Simulation summary

PdSn₆Bi₂ in P31m
functional: DFT-r2SCAN
average DOS within approximately ±0.4 eV of the Fermi level: 0.427 states/eV per atom